DFT results

## an O vacancy near the interface of ZrO2/SiO2 on Si(001), 0.8 Å into the amorphous SiO2 from interface 3, the second interface of SiO2 with ZrO2, at a site bonded to 1 Si + 2 Zr
TASK results
remark: one site in one model; a metastable level in HSE06; not converged with the cell's size; the same calculation in HSE06 missed its lab check
transition level above valence band of Si (+2/+1): 0.23 eV

## single Si vacancy in the near-interface region of Si2N2O on (001)-oriented Si, depth 3.5 Å in Si (interface 2), site coordinated by 4 Si
hybrid DFT (HSE06) results
remark: one site in one model; a nearby site is lower; a lower state of another sort isn't counted; includes a wider rearrangement of the stack; the carrier is trapped on other atoms nearby; not converged with the cell's size; this method missed its lab check
transition level above valence band of Si (0/-1): 0.84 eV
transition level below conduction band of Si (0/-1): 0.28 eV
transition level above valence band of amorphous Si2N2O (0/-1): 2.63 eV
transition level below conduction band of amorphous Si2N2O (0/-1): 2.37 eV

## hydrogen–oxygen-vacancy complex in the vicinity of the Si(001)–HfO2 interface, 6.5 Å inside the amorphous HfO2 layer from interface 1, the top (001) Si face
HISS results
remark: one site in one model; the passivant doesn't stay bonded at the defect; an unsure charge correction; its depth differs with its charge; the same calculation in HSE06 missed its lab check
transition level above valence band of Si (+3/+1): 0.06 eV

## interstitial O near the interface of Al2O3 on Si(001), 0.6 Å into the Si from interface 2, the lower (001) face of Si against Al2O3, bonded to 2 Si at charge 0, bonded to 2 Al at charge -2
TASK results
remark: one site in one model; a metastable level in HSE06; not converged with the cell's size; its depth differs with its charge; the same calculation in HSE06 missed its lab check
transition level above valence band of Si (-1/-2): 0.34 eV

## ordinary bond between two Si atoms with extra N close to where SiO2 meets the (001) face of silicon (interface model 2), 1.9 Å from interface 1 on the Si side
TASK results
remark: one site in one model; its rebonding leaves an atom further out short of a bond; the same calculation in HSE06 missed its lab check
transition level above valence band of Si (0/-1): 0.93 eV

## O vacancy with added H near the interface of HfO2/SiO2 on Si(001) (model 2), depth 0.0 Å in the Si, upper (001) face against SiO2, interface 1
DFT (r2SCAN) results
remark: one site in one model; a metastable level in HSE06; the same calculation in HSE06 missed its lab check
transition level above valence band of Si (+1/0): 0.65 eV
transition level above valence band of Si (0/-1): 0.56 eV

## single Si vacancy in the near-interface region of Si3N4 on (001)-oriented Si, depth 3.8 Å in Si (interface 1), site coordinated by 4 Si
TASK results
remark: one site in one model; one charge is only metastable; includes a wider rearrangement of the stack; the same calculation in HSE06 missed its lab check
transition level above valence band of Si (+2/+1): -0.19 eV

## single Si vacancy in the near-interface region of Si4O5N2 on (001)-oriented Si, 1.0 Å inside Si, measured from interface 1, 1 O + 3 Si bonded
TASK results
remark: one site in one model; the same calculation in HSE06 missed its lab check
transition level above valence band of Si (+1/0): 0.18 eV

## Si vacancy near the interface of a Hf0.5Zr0.5O2/SiO2 stack on Si(001), in Si, d = 7.2 Å from interface 1 (top Si(001) face/SiO2), site CN = 4 (Si)
HISS results
remark: one site in one model; the defect moves or rebonds away from this site; the same calculation in HSE06 missed its lab check
transition level above valence band of Si (-1/-2): 1.34 eV

## vacant O site near the interface of the Al2O3/SiO2 stack on the (001) face of Si, depth 1.4 Å in a-SiO2 from interface 4, the lower face of Si(001), with 2 Si nearest neighbours
hybrid DFT (HSE06) results
remark: one site in one model; one charge is only metastable; this method missed its lab check
transition level above valence band of Si (+1/0): -0.55 eV
transition level below conduction band of Si (+1/0): 1.68 eV
transition level above valence band of amorphous Al2O3 (+1/0): 2.62 eV
transition level below conduction band of amorphous Al2O3 (+1/0): 2.82 eV
transition level above valence band of amorphous SiO2 (+1/0): 3.10 eV
transition level below conduction band of amorphous SiO2 (+1/0): 4.37 eV